First-principles data

## Fe3Ge [Fm-3m], Ca substituting for Fe (next to 4 Fe and 4 Ge), 1 in 24
r²SCAN+rVV10 results
density of electronic states g(E) within roughly 0.4 eV on either side of the Fermi level: 0.619 states/eV per atom
DOS spin polarization near E_F: -49.55 %
net magnetic moment of the simulation cell (spin only): 56.47 Bohr magnetons
largest single-site spin moment (m_max): 2.796 Bohr magnetons

## monoclinic Ge1 Y2 Zn1 [C2/m, No. 12]
r2SCAN meta-GGA results
density of electronic states g(E) within roughly 0.4 eV on either side of the Fermi level: 0.491 states/eV per atom
Hill-averaged shear modulus G_H: 35.03 GPa
VRH Young's modulus: 90.42 GPa
Poisson's ratio from the Hill-averaged bulk and shear moduli: 0.291
longitudinal wave speed c_L in a polycrystal: 4.495 km/s
polycrystalline transverse sound velocity: 2.442 km/s

## tetragonal Ce1 Sb1 Sc1 [I4/mmm, No. 139]
r2SCAN meta-GGA results
magnetization M: 0.93 μ_B/atom

## NiZn13 [C2/m], (110) surface, 12.0 Å film
BEEF-vdW results
computed band gap E_g: 0.00 eV

## rhombohedral Nb6 Zn7 [R-3m, No. 166], W_Nb center (15-fold site), 1 of 24 replaced
PET-MAD-S 1.6 (machine-learned potential) results
substitution energy: 0.75 eV

## monoclinic ordered GeSb₂S₀.₅Te₃.₅ [Cm, No. 8]
r²SCANh results
remark: doubtful
computed largest gap near E_F: 0.264 eV
computed energy of the lowest unoccupied state relative to the highest occupied state: 0.264 eV

## tetragonal ordered Sr₀.₅Ca₀.₅Ag [P4/mmm, No. 123]
PET-MAD-S 1.6 (machine-learned potential) results
lowest zone-centre optic mode frequency (negative when imaginary): 64.21 1/cm

## monoclinic As1 In4 N1 P2 (010) [Cm, No. 8], 10.1 Å slab
r2SCAN meta-GGA results
electron affinity: 4.47 eV

## A15 Ta₃Au [Pm-3n, No. 223], Mo_Ta center, 1 of 24 replaced
HSE06 hybrid DFT results
substitution energy: 0.11 eV

## RuCoNiAl [I-4m2]
PBEsol+DMFT results
maximum long-time d-shell magnetic moment in the paramagnetic phase: 0.858 Bohr magnetons
instantaneous d-shell moment (maximum over sites): 1.626 Bohr magnetons

## Ti2CrCo [Fm-3m], (110) surface, 6.3 Å film
r2SCAN meta-GGA results
remark: doubtful
WF: 4.36 eV

## Ti3MoC4 [R-3m], (11-20) surface, 4.6 Å film
r²SCAN+rVV10 results
density of electronic states g(E) within roughly 0.2 eV on either side of the Fermi level: 0.459 states/eV per atom

## orthorhombic Bi1 Ga1 O3 (001) [Pcca, No. 54], 5.0 Å slab
r²SCAN+SOC results
ionisation energy: 5.37 eV

## cubic Ag1 Au1 Mg1 Y1 (110) [F-43m, No. 216], 4.9 Å slab
r2SCAN meta-GGA results
surface formation energy: 1.02 J m⁻²

## MgPtIn4 [I4/mcm], Al substituting for Pt, 1 in 4
MACE-MPA-0 (machine-learned potential) results
substitution energy: 2.12 eV

## tetragonal Pt1 Rh8 [I4/mmm, No. 139]
r2SCAN meta-GGA results
a-axis lattice constant: 8.097 angstrom
length of lattice vector c: 3.813 angstrom
density: 13.53 g cm⁻³
nearest-neighbor distance averaged over all atoms: 2.670 angstrom
closest atom–atom distance: 2.664 angstrom